Simulation summary

BaLaBiCl8 in C2, -1% uniaxial strain along [010] by HSE06@PBE → calculated E_gap 4.51 eV